| crystal | space group | method | result |
|---|---|---|---|
| LaNi2Al5 | Immm | r2SCAN | percent change in lattice parameter a per 1% change in volume 0.34; percent change in lattice parameter b per 1% change in volume 0.23; percent expansion of the c axis for 1% volume expansion 0.43 |
| CdIn2GeAs4 | I-42m | r2SCAN+rVV10 | percent change in lattice parameter a per 1% change in volume 0.32; percent expansion of the c axis for 1% volume expansion 0.36 |